DFT results

Formula	Space group	Functional	Result
Tl₂MnUCl₈	#10	r2SCAN+U+rVV10	magnetisation 0.23 T
CrPSe₃	#62	r2SCAN+rVV10	magnetisation 0.32 T
GdURu₂	#123	r2SCAN	magnetisation 1.23 T; spin polarisation at Fermi level 27 %
YbCo₃P₂	#59	r2SCAN	magnetisation 0.10 T; spin polarisation at Fermi level 38 %
CsHgPd₂F₈	#2	r2SCAN	magnetisation 0.055 T
BaPtPbH2	P63/mmc	r2SCAN	magnetisation 0.077 T; spin polarisation at Fermi level 18 %
Ca₂IrC	#123	r2SCAN	magnetisation 0.047 T; spin polarisation at Fermi level 5 %
Cs₃Pu₂ZrSe₆	#12	r2SCAN+rVV10	magnetisation 0.33 T; spin polarisation at Fermi level 100 %